Calculated properties

Li3PuO4 (I4/mmm)
functional: r²SCAN shifted to the HSE06 gap
long-wavelength index of refraction: 2.03
high-frequency relative permittivity: 4.11
n at 589 nm: 2.09
optical anisotropy Δn in the long-wavelength limit: 0.196
birefringence at a wavelength of 589 nm: 0.210
Abbe number (νd): 19

HfPd6Pt (P4/mmm)
functional: DFT-r2SCAN
mean Bader atomic volume of hafnium: 12.2 Å³
mean Bader atomic volume of palladium: 15.6 Å³
mean Bader atomic volume of platinum: 17.4 Å³

SrCo2V2O8 (I41cd)
functional: r²SCAN+U
maximum spin moment within an atomic sphere: 2.58 Bohr magnetons
average spin splitting in the highest 1 eV of occupied states: 0.016 eV
splitting between spin-up and spin-down bands averaged over the bottom 1 eV of empty states: 0.014 eV
E(best non-AM order) − E(best AM order): 0.0 meV per magnetic atom

YCo4P2 (P42/mnm)
functional: DFT-r2SCAN
site-resolved magnetic moment (Y): -0.03 Bohr magnetons
site-resolved magnetic moment (Co): 1.50 Bohr magnetons

LaYIr2Ge4 (Immm)
functional: DFT-r2SCAN
La 5d projected DOS at the Fermi level (states/eV per La atom): 0.53
La 4f projected DOS at the Fermi level (states/eV per La atom): 0.068
Y 4d projected DOS at the Fermi level (states/eV per Y atom): 0.35
Ir 5d projected DOS at the Fermi level (states/eV per Ir atom): 0.38
Ge 4s projected DOS at the Fermi level (states/eV per Ge atom): 0.023
Ge 4p projected DOS at the Fermi level (states/eV per Ge atom): 0.24

HfTiIr6 (P4/mmm)
functional: DFT-r2SCAN
Ir–Ir nearest-neighbor distance: 2.69 Å
minimum Ti–Ir interatomic distance: 2.72 Å
minimum Hf–Ir interatomic distance: 2.76 Å

La2O2(SeO3) (Pc)
functional: DFT-r2SCAN
formation energy per atom: -2.75 eV atom⁻¹

RbAg2TaS4 (Ama2)
functional: r²SCAN+rVV10
Rb 4p orbital occupancy per atom: 6.0
barycentre of the filled part of the Rb 4p band referenced to the valence band edge Ev: -10.77 eV
Ag 4d orbital occupancy per atom: 9.7
barycentre of the filled part of the Ag 4d band referenced to the valence band edge Ev: -3.61 eV
Ta 5d orbital occupancy per atom: 3.8
S 3p orbital occupancy per atom: 4.7